| Crystal | Symmetry | System | Method | Remark | Result |
|---|---|---|---|---|---|
| an SnS-type monolayer of GeS | - | at -2% strain along the armchair axis with the other axis held, in a form that is relaxed from a start with the two planes slid opposite ways, and the metals close together between the chalcogens, on the polar form's lattice | DFT-PBEsol | not checked against measurements | energy relative to the polar phase 124.85 meV per 4-atom cell |
| a-In-Ga-O (cation ratio In:Ga = 3:1) | - | In atom (bonded to 6 O; 3.28 Å from the defect) at interstitial H (charge -1; as a hydroxyl; nearest metals Ga at 2.3 Å, Ga at 2.4 Å, In at 2.8 Å, In at 3.0 Å and In at 3.1 Å) | HSE06 on r2SCAN geometries | such values missed their lab check, which had only other elements; a learned potential made the glass; it may ionize in a larger cell; metals trap two of the electrons, and in HSE06 such forms are almost never as stable as charge +1 | ¹¹⁵In quadrupolar coupling constant C_Q -229 MHz |
| Ru1 Ti1 | Pm-3m, #221 | Hf diffusion via vacancies, on the Ti sublattice, in a pair with one Ti vacancy | RPBE on r2SCAN geometries | not checked against measurements; activation energies built on it missed their lab check | 3D migration barrier 2.58 eV; peak energy of the highest impurity–vacancy exchange step, measured from the most strongly bound impurity–vacancy pair 2.58 eV |
| baddeleyite (ZrO2) | - | (Y_Zr + Cl_O) complex, charge -1, spin 1/2, on the O site with 3 Zr at a mean 2.09 Å, about C1 symmetry, nucleus: Y with 6 O at 2.16 to 2.35 Å and 1 Cl at 2.67 Å, part of the defect, 3.65 Å from the atom with the most spin | PBEsol on HSE06 geometries | hardly checked against measurements for such a metal; the isotropic part lacks core polarization | A_iso(⁸⁹Y) 0.33 MHz; anisotropic ⁸⁹Y hyperfine parameter b (A∥ = a + 2b) 0.08 MHz |
| the reaction Si2H6* → 2 SiH3* on Si-terminated HfSi(210) (axes b < c < a) | - | - | rev-vdW-DF2 | this method missed its lab check; an adsorbate has partly split | activation energy from the adsorbed reactant 0.61 eV |
| OH-terminated α-cristobalite SiO2(101) with 4.9 single Si-OH groups per nm² | - | band of the Si-O stretch of OH bonded to Si (the higher in wavenumber of 2 such; one mode per cell) at the reacting site after the step O-SiMe3* + SiH(NMe2)3 → O-SiH(NMe2)2* + SiMe3(NMe2) (earlier: SiMe3(NMe2) binds at O-H and loses NMe2 as HNMe2), in-plane cell area of 1.6 nm² | r2SCAN+rVV10 | the product may have lower forms | mean bond length ⟨r⟩ of the stretching bonds 1.610 Å; Cartesian interatomic force constant along the bond 27.9 eV/Å² |
| complex of one oxygen vacancy and one added nitrogen atom near the boundary between an amorphous Al2O3 film and bixbyite-phase In2O3(001) | - | depth into In2O3 (bixbyite) from interface 1: 4.7 Å | HISS | one site in one model; shallow levels aren't counted; the passivant doesn't stay bonded at the defect; the defect moves or rebonds away from this site; includes a wider rearrangement of the stack; a more oxidized form may be more stable | energetically favored charge state for a Fermi energy at the top of the bixbyite In2O3 valence band 5 e |
| reaction Mo(acac)3* + O* → Mo(acac)2* + CH3C(O)2CHC(CH3)O* on Mo(110) precovered with 6.8 O per nm² | - | 1.75 nm² cell, acac: acetylacetonate | r2SCAN+rVV10//rev-vdW-DF2 | the same calculation in rev-vdW-DF2 missed its lab check on clean surfaces' barriers; a lower path, on which other bonds change too, may exist; the clean surface's cell may differ in width; the clean surface's value is doubtful | TS energy shift, covered minus clean surface, gas-referenced 1.94 eV |
| amorphous InGaZnO4 bearing 6.9 OH groups per square nanometer | - | adsorbed product of the step O-HfCl3* + H2O → O-HfCl2(OH)* + HCl (earlier: HfCl4 binds at O-H and loses Cl as HCl), surface coverage 0.86 nm⁻² | r2SCAN on r2SCAN+rVV10 geometries | one small patch, and a learned potential made the glass; the surface is metastable, as it has a lower form; the product may have lower forms | adsorbate-induced vacuum level shift relative to the adsorbate-free surface 1.16 eV |
| diamond cubic Si | Fd-3m, #227 | (F_i + Pt_Si) complex, total spin moment of 0 μB in the +1 charge state and 1 μB in the 0 charge state, with a metastable structure in the 0 charge state | DD-r2SCAN | it has rearranged away from the named sites; such values missed their lab check | reorganization energy in charge state +1, from the optimized geometry of charge state 0 0.08 eV; electron–phonon coupling strength (Huang–Rhys factor) in charge state +1, from the geometry of charge state 0 5.4; effective vibrational energy ħΩ of the charge +1 state along the +1/0 configuration coordinate 15 meV; reorganization energy in charge state 0, from the optimized geometry of charge state +1 0.07 eV; electron–phonon coupling strength (Huang–Rhys factor) in charge state 0, from the geometry of charge state +1 5.1; effective vibrational energy ħΩ of the charge 0 state along the +1/0 configuration coordinate 14 meV |
| Hf0.5Zr0.5O2 (Pca2₁) doped with Sn at 6.25% of the cation sublattice | - | Hf15Zr15Sn2O64 SQS supercell, one configuration, matched to the polar phase's (111) plane at +2% biaxial strain, own lowest-energy orientation | DFT (LDA) | not checked against measurements | shortest axis of the pseudocubic unit cell 5.033 Å; intermediate axis length of the pseudocubic unit cell 5.046 Å; long-axis lattice parameter of the pseudocubic cell 5.254 Å |
| monoclinic-phase HfO2(001) capacitor with Ti3AlC(001) electrodes | - | Al atom (bonded to 1 F at 1.90 Å and 8 Ti at 2.65 to 3.16 Å; bonded to the added F; 4.1 Å into the electrode from the electrode's outer plane) at interstitial F (4.1 Å into the electrode from the electrode's outer plane) in a stack | LAK ΔSCF on r2SCAN geometries | atoms' shifts narrowly missed their lab check; one small model of the interface; the stack's own moments are left out; the frozen core made Al's shifts 12% off in test molecules | Al 2p binding energy shift with respect to the same atom without the defect 0.83 eV |
| a-In-Zn-O (cation ratio In:Zn = 2:1) | - | Zn atom (bonded to 4 O; 3.74 Å from the defect) at an O vacancy (charge +2; the missing O was bonded to 4 In; nearest metals In at 2.4 Å, In at 2.4 Å, In at 2.7 Å, In at 2.9 Å and Zn at 3.6 Å) | DFT-r2SCAN | not checked against measurements; a learned potential made the glass; without the cell's charged background, about 0.2 eV higher per unit of positive charge; with the core hole its sign may differ | initial-state Zn 1s core-level shift (CLS) from the mean Zn binding energy in the defect-free film -0.09 eV; initial-state contribution to the Zn 1s binding energy shift, referenced to the same atom with no defect present 0.11 eV |
| HfO2 | Pca21 | polar orthorhombic structure, axes b < c < a, in tension along [100], other stresses relaxed | DFT-PBEsol | - | true axial stress σ_t under 5.9% tensile strain 12.8 GPa; true axial stress σ_t under 6.2% tensile strain 11.3 GPa; true axial stress σ_t under 7.5% tensile strain -2.51 GPa |
| IrF6 on F-precovered Ir(211) (11.0 F/nm²) | - | in-plane cell area 1.09 nm² | optB88-vdW//rev-vdW-DF2 | a rough estimate, and no saddle; the path's top lies elsewhere | penetration barrier through the adlayer, relative to the gas-phase molecule -0.05 eV |
| tetragonal SrTiO3 | I4/mcm, #140 | Rh_Ti, charge +1, spin 1, about C1 symmetry, nucleus: Sr with 12 O at 2.66 to 2.86 Å, 3.38 Å from the atom with the most spin | PBEsol on HSE06 geometries | some of the distortion may be the host's own | ⁸⁷Sr quadrupolar coupling constant C_Q 6.68 MHz; spin density integrated over the atom's Voronoi cell 0.004 electrons |
| reaction Ni(dmap)2* → Ni(CH3N(CH3)CH2C(CH3)O)(dmap)* + H* on Al/Ni-terminated NiAl(110) precovered with 7.3 CH3 per nm² | - | 1.64 nm² cell, dmap: 1-dimethylamino-2-propoxide | RPBE//rev-vdW-DF2 | - | E_TS − E(gas-phase reactant) 2.47 eV |
| amorphous SnO2 network | - | reaction Sn-O + CH3OH → Sn-OCH3 + H-O of one molecule with one Sn-O bond, for one 1.92 Å Sn–O bond chosen for its low-energy transition state, attacked Sn coordinated by 6 O, leaving O by 2 Sn, Sn–O–Sn angle 140° | rev-vdW-DF2 on r2SCAN+rVV10 geometries | the same calculation in r2SCAN+rVV10 missed its lab check on reaction energies; a learned potential made the glass; other bonds change too; the search is unsure in glasses with a metal; the attacked bond doesn't fully break | energy of reaction from the separated gas molecule and glass, negative when energetically favored 0.86 eV |
| wurtzite CdS (P63mc) with an Br-for-S substitution level of 1.39%, 2.8×10²⁰ per cm³ | - | without spin-orbit coupling, r2SCAN+rVV10 cell size and shape kept as before doping, periodically spaced neutral dopants | TASK on r2SCAN geometries | not checked against measurements | change in energy with doping of the lowest level arising from valence band edge splitting -0.254 eV; VBM spectral weight (lowest split component) 8 %; doping-induced shift of the second-lowest VBM-derived level 0.005 eV; spectral weight in the next-to-lowest level arising from valence band edge splitting 90 % |
| GaN | P63mc | cleavage through a sheet of interstitial Li in the (10-10) plane, wurtzite structure, 1.51 Li per nm² or 1 per 4 primitive cells of the plane, neutral cell, cut between atomic planes 1.84 Å apart, with Ga and N outermost on both sides | DFT-r2SCAN | - | cohesive stress at a rigid separation of 0.25 Å 29.7 GPa; cohesive stress at a rigid separation of 0.45 Å 33.5 GPa; cohesive stress at a rigid separation of 0.65 Å 30.9 GPa; cohesive stress at a rigid separation of 0.9 Å 26.0 GPa; cohesive stress at a rigid separation of 1.4 Å 12.8 GPa; cohesive stress at a rigid separation of 2.2 Å 3.76 GPa |
| zincblende GaSb | F-43m, #216 | Pb_Ga | HSE06 + a hydrogenic model with r2SCAN's band mass | an unsure finite-size correction; spin-orbit coupling matters here, and is left out; this method missed its lab check | (1+/0) level relative to the valence band maximum 0.88 eV; (1+/0) level's depth below the conduction band minimum 0.00 eV |
| the reaction MoCl5* → MoCl4* + Cl* on Si-terminated Mo3Si(110) precovered with 17.7 Mo per nm² | - | 1.35 nm² cell | rev-vdW-DF2 | this method missed its lab check on clean surfaces' barriers; a reactant or product has no intact minimum; further bonds break past the saddle | E_TS − E(gas-phase reactant) -8.06 eV |
| Nb on one top-plane Si site of the Si-terminated MnP-type RhSi(011) surface | - | c > a > b cell setting | RPBE on rescaled rev-vdW-DF2 geometries | the same calculation in rev-vdW-DF2 missed its lab check on pure metals; reference state: a whole plane shifted sideways, so it may depend on the slab's size | seg. energy (ref. like site at depth 4.2 Å, negative favors this site) -0.17 eV |
| a shorted capacitor of wurtzite Al0.67Sc0.33N (0001) between Ru(0001) electrodes | - | 8 cation planes thick, ordered alloy with zigzag chains of the rarer cation, hcp Ru strained to fit the film, abrupt single-domain model, with 1/3 N added for each outermost cation at its top interface, polarized away from the top interface, planes counted from the interface that the polarization points away from | r2SCAN+rVV10 | not checked against measurements | layer-resolved density of states at E_F for cation layer 1 0.020 per eV per cation; layer-resolved density of states at E_F for cation layer 2 0.0036 per eV per cation; layer-resolved density of states at E_F for cation layer 3 0.00033 per eV per cation; layer-resolved density of states at E_F for cation layer 4 0.00013 per eV per cation; layer-resolved density of states at E_F for cation layer 5 0.00040 per eV per cation; layer-resolved density of states at E_F for cation layer 6 0.0015 per eV per cation |